According to HSE06 hybrid DFT, Zr-site Mg adjacent to O-site N in monoclinic ZrO₂ (P2₁/c) (in its lowest form at each charge) (remark: the supercell may bias an open shell's anisotropy; not checked against measurements) has a shift of the defect formation energy on -1.5% hydrostatic volume change, q = +2, Fermi level pinned at the valence band maximum of 84 meV, a shift of the defect formation energy on +1.5% hydrostatic volume change, q = +2, Fermi level pinned at the valence band maximum of -112 meV, a formation energy at -2% (001) biaxial strain relative to the unstrained crystal, charge state +2, Fermi level at the valence band maximum of 41 meV, a formation energy at +2% (001) biaxial strain relative to the unstrained crystal, charge state +2, Fermi level at the valence band maximum of -255 meV, a ΔE_f (q = +2, E_F = E_VBM) at -1% strain under uniaxial stress along [100] of 14 meV and a ΔE_f (q = +2, E_F = E_VBM) at +1% strain under uniaxial stress along [100] of -31 meV.

At the HSE06 hybrid DFT level, O-site F adjacent to Y-site Si in bixbyite Y₂O₃ (in its lowest form at each charge) (remark: not checked against measurements) shows a shift of the defect formation energy on -1.5% hydrostatic volume change, q = +2, Fermi level pinned at the valence band maximum of -156 meV, a shift of the defect formation energy on +1.5% hydrostatic volume change, q = +2, Fermi level pinned at the valence band maximum of 137 meV, a formation energy shift for q = +2 at E_F = E_V under -2% in-plane biaxial strain on (001), energetically preferred orientation of -224 meV, a formation energy shift for q = +2 at E_F = E_V under +2% in-plane biaxial strain on (001), energetically preferred orientation of 200 meV, a ΔE_form (-1% strain, uniaxial stress ∥ [110], q = +2, E_F at VBM, most stable orientation) of -56 meV and a ΔE_form (+1% strain, uniaxial stress ∥ [110], q = +2, E_F at VBM, most stable orientation) of 30 meV.

At the HSE06 hybrid DFT level, Si-site B adjacent to Si-site B in Si₂N₂O (Cmc2₁) (in its lowest form at each charge) (remark: the supercell may bias an open shell's anisotropy; not checked against measurements) shows a shift of the defect formation energy on -1.5% hydrostatic volume change, q = -1, Fermi level pinned at the valence band maximum of -214 meV, a shift of the defect formation energy on +1.5% hydrostatic volume change, q = -1, Fermi level pinned at the valence band maximum of 236 meV, a formation energy at -2% (001) biaxial strain relative to the unstrained crystal, charge state -1, Fermi level at the valence band maximum of -447 meV, a formation energy at +2% (001) biaxial strain relative to the unstrained crystal, charge state -1, Fermi level at the valence band maximum of 597 meV, a ΔE_f (q = -1, E_F = E_VBM) at -1% strain under uniaxial stress along [100] of -96 meV and a ΔE_f (q = -1, E_F = E_VBM) at +1% strain under uniaxial stress along [100] of 95 meV.

According to HSE06 hybrid DFT, Ga-site Mn adjacent to N-site O in GaN (in its lowest form at each charge) (remark: not checked against measurements) has a shift of the defect formation energy on -1.5% hydrostatic volume change, q = +1, Fermi level pinned at the valence band maximum of 34 meV, a shift of the defect formation energy on +1.5% hydrostatic volume change, q = +1, Fermi level pinned at the valence band maximum of -35 meV, a formation energy at -2% (001) biaxial strain relative to the unstrained crystal, charge state +1, Fermi level at the valence band maximum of 254 meV, a formation energy at +2% (001) biaxial strain relative to the unstrained crystal, charge state +1, Fermi level at the valence band maximum of -140 meV, a ΔE_form (-1% strain, uniaxial stress ∥ [100], q = +1, E_F at VBM, most stable orientation) of 74 meV and a ΔE_form (+1% strain, uniaxial stress ∥ [100], q = +1, E_F at VBM, most stable orientation) of -23 meV.

At the HSE06 hybrid DFT level, N-site S adjacent to Al-site Zn in AlN (in its lowest form at each charge) (remark: not checked against measurements) shows a shift of the defect formation energy on -1.5% hydrostatic volume change, q = +1, Fermi level pinned at the valence band maximum of 305 meV, a shift of the defect formation energy on +1.5% hydrostatic volume change, q = +1, Fermi level pinned at the valence band maximum of -300 meV, a formation energy at -2% (001) biaxial strain relative to the unstrained crystal, charge state +1, Fermi level at the valence band maximum of 541 meV, a formation energy at +2% (001) biaxial strain relative to the unstrained crystal, charge state +1, Fermi level at the valence band maximum of -514 meV, a ΔE_form (-1% strain, uniaxial stress ∥ [100], q = +1, E_F at VBM, most stable orientation) of 83 meV and a ΔE_form (+1% strain, uniaxial stress ∥ [100], q = +1, E_F at VBM, most stable orientation) of -103 meV.

According to HSE06 hybrid DFT, a substitutional Ge dopant adjacent to a substitutional Mg dopant in cubic diamond (C) (in its lowest form at each charge) has a change in defect formation energy at -1.5% volumetric strain under hydrostatic deformation, charge state 0 of 767 meV, a change in defect formation energy at +1.5% volumetric strain under hydrostatic deformation, charge state 0 of -753 meV, a change in defect formation energy at -2% biaxial strain in the (001) plane, most favorable orientation, charge state 0 of 1802 meV, a change in defect formation energy at +2% biaxial strain in the (001) plane, most favorable orientation, charge state 0 of -1766 meV, a ΔE_form (-1% strain, uniaxial stress ∥ [110], q = 0, most stable orientation) of 261 meV and a ΔE_form (+1% strain, uniaxial stress ∥ [110], q = 0, most stable orientation) of -613 meV.

According to HSE06 hybrid DFT, O-site C adjacent to Al-site Mg in sapphire (Al₂O₃) (in its lowest form at each charge) (remark: not checked against measurements) has a shift of the defect formation energy on -1.5% hydrostatic volume change, q = +1, Fermi level pinned at the valence band maximum of 202 meV, a shift of the defect formation energy on +1.5% hydrostatic volume change, q = +1, Fermi level pinned at the valence band maximum of -205 meV, a formation energy at -2% (001) biaxial strain relative to the unstrained crystal, charge state +1, Fermi level at the valence band maximum of 645 meV, a formation energy at +2% (001) biaxial strain relative to the unstrained crystal, charge state +1, Fermi level at the valence band maximum of -458 meV, a ΔE_form (-1% strain, uniaxial stress ∥ [100], q = +1, E_F at VBM, most stable orientation) of 63 meV and a ΔE_form (+1% strain, uniaxial stress ∥ [100], q = +1, E_F at VBM, most stable orientation) of -180 meV.

At the HSE06 hybrid DFT level, a Si-on-Hf antisite adjacent to a missing O atom in HfSiO₄ (I4₁/amd) (in its lowest form at each charge) (remark: not checked against measurements) shows a change in defect formation energy at -1.5% volumetric strain under hydrostatic deformation, charge state 0 of -198 meV, a change in defect formation energy at +1.5% volumetric strain under hydrostatic deformation, charge state 0 of 163 meV, a formation energy at -2% (001) biaxial strain relative to the unstrained crystal, q = 0 of -682 meV, a formation energy at +2% (001) biaxial strain relative to the unstrained crystal, q = 0 of 459 meV, a ΔE_form (-1% strain, uniaxial stress ∥ [100], q = 0, most stable orientation) of -227 meV and a ΔE_form (+1% strain, uniaxial stress ∥ [100], q = 0, most stable orientation) of 38 meV.

According to HSE06 hybrid DFT, Te on As's site next to interstitial H in zinc-blende GaAs (F-43m) (in its lowest form at each charge) has a change in defect formation energy at -1.5% volumetric strain under hydrostatic deformation, charge state 0 of 103 meV, a change in defect formation energy at +1.5% volumetric strain under hydrostatic deformation, charge state 0 of -101 meV, a change in defect formation energy at -2% biaxial strain in the (001) plane, most favorable orientation, charge state 0 of 160 meV, a change in defect formation energy at +2% biaxial strain in the (001) plane, most favorable orientation, charge state 0 of -153 meV, a ΔE_form (-1% strain, uniaxial stress ∥ [110], q = 0, most stable orientation) of 36 meV and a ΔE_form (+1% strain, uniaxial stress ∥ [110], q = 0, most stable orientation) of -41 meV.

According to DFT (PBEsol), Zr-site Nb in B1 ZrN (remark: not checked against measurements) has a ΔE^f (hydrostatic, ΔV/V_0 = -1.5%) of -70 meV, a ΔE^f (hydrostatic, ΔV/V_0 = +1.5%) of 67 meV, a ΔE_f at -2% biaxial strain in the (001) plane of -161 meV, a ΔE_f at +2% biaxial strain in the (001) plane of 138 meV, a change in defect formation energy at -1% strain under uniaxial stress along [100] of -32 meV and a change in defect formation energy at +1% strain under uniaxial stress along [100] of 29 meV.

At the HSE06 hybrid DFT level, C-site O adjacent to Si-site Ti in 4H-SiC (in its lowest form at each charge) (remark: the spin is unsure; not checked against measurements) shows a change in defect formation energy at -1.5% volumetric strain under hydrostatic deformation, charge state 0 of 127 meV, a change in defect formation energy at +1.5% volumetric strain under hydrostatic deformation, charge state 0 of -127 meV, a formation energy at -2% (001) biaxial strain relative to the unstrained crystal, q = 0 of 180 meV, a formation energy at +2% (001) biaxial strain relative to the unstrained crystal, q = 0 of -220 meV, a ΔE_form (-1% strain, uniaxial stress ∥ [100], q = 0, most stable orientation) of -18 meV and a ΔE_form (+1% strain, uniaxial stress ∥ [100], q = 0, most stable orientation) of -70 meV.

According to HSE06 hybrid DFT, In-site Nb in InP (in its lowest form at each charge) has a shift of the defect formation energy on -1.5% hydrostatic volume change, q = +1, Fermi level pinned at the valence band maximum of -18 meV, a shift of the defect formation energy on +1.5% hydrostatic volume change, q = +1, Fermi level pinned at the valence band maximum of 18 meV, a formation energy shift for q = +1 at E_F = E_V under -2% in-plane biaxial strain on (001), energetically preferred orientation of 11 meV, a formation energy shift for q = +1 at E_F = E_V under +2% in-plane biaxial strain on (001), energetically preferred orientation of 124 meV, a ΔE_form (-1% strain, uniaxial stress ∥ [110], q = +1, E_F at VBM, most stable orientation) of 37 meV and a ΔE_form (+1% strain, uniaxial stress ∥ [110], q = +1, E_F at VBM, most stable orientation) of 33 meV.

According to HSE06 hybrid DFT, a substitutional Au dopant adjacent to a substitutional Sn dopant in Si (in its lowest form at each charge) (remark: the spin is unsure) has a change in defect formation energy at -1.5% volumetric strain under hydrostatic deformation, charge state 0 of 128 meV, a change in defect formation energy at +1.5% volumetric strain under hydrostatic deformation, charge state 0 of -126 meV, a change in defect formation energy at -2% biaxial strain in the (001) plane, most favorable orientation, charge state 0 of -17 meV, a change in defect formation energy at +2% biaxial strain in the (001) plane, most favorable orientation, charge state 0 of -385 meV, a ΔE_form (-1% strain, uniaxial stress ∥ [110], q = 0, most stable orientation) of -31 meV and a ΔE_form (+1% strain, uniaxial stress ∥ [110], q = 0, most stable orientation) of -148 meV.

According to HSE06 hybrid DFT, O-site N adjacent to Al-site Si in rhombohedral AlLaO₃ (in its lowest form at each charge) (remark: rough, as the host's stress is far from linear; not checked against measurements) has a change in defect formation energy at -1.5% volumetric strain under hydrostatic deformation, charge state 0 of -56 meV, a change in defect formation energy at +1.5% volumetric strain under hydrostatic deformation, charge state 0 of 55 meV, a formation energy at +2% (001) biaxial strain relative to the unstrained crystal, q = 0 of 138 meV, a ΔE_form (-1% strain, uniaxial stress ∥ [100], q = 0, most stable orientation) of -48 meV and a ΔE_form (+1% strain, uniaxial stress ∥ [100], q = 0, most stable orientation) of 4 meV.

At the HSE06 hybrid DFT level, N on O's site next to Zn on Cu's site in Cu2O (Pn-3m) (in its lowest form at each charge) (remark: not checked against measurements) shows a change in defect formation energy at -1.5% volumetric strain under hydrostatic deformation, charge state 0 of 12 meV, a change in defect formation energy at +1.5% volumetric strain under hydrostatic deformation, charge state 0 of -11 meV, a change in defect formation energy at -2% biaxial strain in the (001) plane, most favorable orientation, charge state 0 of 5 meV, a change in defect formation energy at +2% biaxial strain in the (001) plane, most favorable orientation, charge state 0 of -4 meV, a ΔE_form (-1% strain, uniaxial stress ∥ [110], q = 0, most stable orientation) of -1 meV and a ΔE_form (+1% strain, uniaxial stress ∥ [110], q = 0, most stable orientation) of -2 meV.

At the HSE06 hybrid DFT level, Ni on Si's site in zinc-blende SiGe (F-43m) (an ordered alloy, in its lowest form at each charge) (remark: not checked against measurements) shows a shift of the defect formation energy on -1.5% hydrostatic volume change, q = +1, Fermi level pinned at the valence band maximum of -36 meV, a shift of the defect formation energy on +1.5% hydrostatic volume change, q = +1, Fermi level pinned at the valence band maximum of 32 meV, a formation energy shift for q = +1 at E_F = E_V under -2% in-plane biaxial strain on (001), energetically preferred orientation of -172 meV and a ΔE_form (+1% strain, uniaxial stress ∥ [110], q = +1, E_F at VBM, most stable orientation) of 0 meV.

At the HSE06 hybrid DFT level, Si-site Ga adjacent to interstitial H in low quartz (SiO₂) (in its lowest form at each charge) (remark: the pair may not be bound; not checked against measurements) shows a shift of the defect formation energy on -1.5% hydrostatic volume change, q = -2, Fermi level pinned at the valence band maximum of 70 meV, a shift of the defect formation energy on +1.5% hydrostatic volume change, q = -2, Fermi level pinned at the valence band maximum of -74 meV, a formation energy at -2% (001) biaxial strain relative to the unstrained crystal, charge state -2, Fermi level at the valence band maximum of 205 meV, a formation energy at +2% (001) biaxial strain relative to the unstrained crystal, charge state -2, Fermi level at the valence band maximum of -250 meV, a ΔE_form (-1% strain, uniaxial stress ∥ [100], q = -2, E_F at VBM, most stable orientation) of 44 meV and a ΔE_form (+1% strain, uniaxial stress ∥ [100], q = -2, E_F at VBM, most stable orientation) of -93 meV.

At the DFT (PBEsol) level, Ta-site S in rock salt TaC (Fm3̄m) (remark: not checked against measurements) shows a ΔE^f (hydrostatic, ΔV/V_0 = -1.5%) of -41 meV, a ΔE^f (hydrostatic, ΔV/V_0 = +1.5%) of 21 meV, a ΔE_f at -2% biaxial strain in the (001) plane of -178 meV, a ΔE_f at +2% biaxial strain in the (001) plane of -14 meV, a change in defect formation energy at -1% strain under uniaxial stress along [100] of -23 meV and a change in defect formation energy at +1% strain under uniaxial stress along [100] of 5 meV.

According to HSE06 hybrid DFT, N on O's site next to Sr on Hf's site in monoclinic HfO2 (P21/c) (in its lowest form at each charge) (remark: not checked against measurements) has a shift of the defect formation energy on -1.5% hydrostatic volume change, q = +3, Fermi level pinned at the valence band maximum of 254 meV, a shift of the defect formation energy on +1.5% hydrostatic volume change, q = +3, Fermi level pinned at the valence band maximum of -294 meV, a formation energy at -2% (001) biaxial strain relative to the unstrained crystal, charge state +3, Fermi level at the valence band maximum of 312 meV, a formation energy at +2% (001) biaxial strain relative to the unstrained crystal, charge state +3, Fermi level at the valence band maximum of -571 meV, a ΔE_f (q = +3, E_F = E_VBM) at -1% strain under uniaxial stress along [100] of 26 meV and a ΔE_f (q = +3, E_F = E_VBM) at +1% strain under uniaxial stress along [100] of -58 meV.

At the HSE06 hybrid DFT level, Fe on Ga's site next to Zn on Ga's site in beta-Ga2O3 (C2/m) (in its lowest form at each charge) (remark: the supercell may bias an open shell's anisotropy; not checked against measurements) shows a shift of the defect formation energy on -1.5% hydrostatic volume change, q = -1, Fermi level pinned at the valence band maximum of 82 meV, a shift of the defect formation energy on +1.5% hydrostatic volume change, q = -1, Fermi level pinned at the valence band maximum of -82 meV, a formation energy at -2% (001) biaxial strain relative to the unstrained crystal, charge state -1, Fermi level at the valence band maximum of 141 meV, a formation energy at +2% (001) biaxial strain relative to the unstrained crystal, charge state -1, Fermi level at the valence band maximum of -264 meV, a ΔE_f (q = -1, E_F = E_VBM) at -1% strain under uniaxial stress along [100] of 21 meV and a ΔE_f (q = -1, E_F = E_VBM) at +1% strain under uniaxial stress along [100] of -23 meV.

At the HSE06 hybrid DFT level, Ga-site Re in CuAu-type GaInAs₂ (an ordered alloy, in its lowest form at each charge) (remark: not checked against measurements) shows a shift of the defect formation energy on -1.5% hydrostatic volume change, q = +1, Fermi level pinned at the valence band maximum of 2 meV, a shift of the defect formation energy on +1.5% hydrostatic volume change, q = +1, Fermi level pinned at the valence band maximum of -1 meV, a formation energy at -2% (001) biaxial strain relative to the unstrained crystal, charge state +1, Fermi level at the valence band maximum of 61 meV, a formation energy at +2% (001) biaxial strain relative to the unstrained crystal, charge state +1, Fermi level at the valence band maximum of -23 meV, a strain-induced shift in formation energy, uniaxial stress along tetragonal [100], -1% strain, q = +1, E_F = E_VBM of 53 meV and a strain-induced shift in formation energy, uniaxial stress along tetragonal [100], +1% strain, q = +1, E_F = E_VBM of 20 meV.

At the HSE06 hybrid DFT level, Ge-site Sc in argutite (GeO₂) (in its lowest form at each charge) (remark: the supercell may bias an open shell's anisotropy; not checked against measurements) shows a change in defect formation energy at -1.5% volumetric strain under hydrostatic deformation, charge state 0 of 227 meV, a change in defect formation energy at +1.5% volumetric strain under hydrostatic deformation, charge state 0 of -219 meV, a formation energy at -2% (001) biaxial strain relative to the unstrained crystal, q = 0 of 355 meV, a formation energy at +2% (001) biaxial strain relative to the unstrained crystal, q = 0 of -283 meV, a ΔE^f (q = 0, σ ∥ [100], ε = -1%) of 42 meV and a ΔE^f (q = 0, σ ∥ [100], ε = +1%) of -45 meV.

At the HSE06 hybrid DFT level, Te-site As adjacent to interstitial H in CdTe (in its lowest form at each charge) (remark: not checked against measurements) shows a change in defect formation energy at -1.5% volumetric strain under hydrostatic deformation, charge state 0 of 7 meV, a change in defect formation energy at +1.5% volumetric strain under hydrostatic deformation, charge state 0 of -8 meV, a change in defect formation energy at -2% biaxial strain in the (001) plane, most favorable orientation, charge state 0 of 0 meV, a change in defect formation energy at +2% biaxial strain in the (001) plane, most favorable orientation, charge state 0 of -12 meV, a ΔE_form (-1% strain, uniaxial stress ∥ [110], q = 0, most stable orientation) of -1 meV and a ΔE_form (+1% strain, uniaxial stress ∥ [110], q = 0, most stable orientation) of -7 meV.

According to HSE06 hybrid DFT, Si-site Hf adjacent to Si-site Hf in beta-Si₃N₄ (in its lowest form at each charge) (remark: not checked against measurements) has a change in defect formation energy at -1.5% volumetric strain under hydrostatic deformation, charge state 0 of 569 meV, a change in defect formation energy at +1.5% volumetric strain under hydrostatic deformation, charge state 0 of -561 meV, a formation energy at -2% (001) biaxial strain relative to the unstrained crystal, q = 0 of 800 meV, a formation energy at +2% (001) biaxial strain relative to the unstrained crystal, q = 0 of -942 meV, a ΔE_form (-1% strain, uniaxial stress ∥ [100], q = 0, most stable orientation) of 60 meV and a ΔE_form (+1% strain, uniaxial stress ∥ [100], q = 0, most stable orientation) of -182 meV.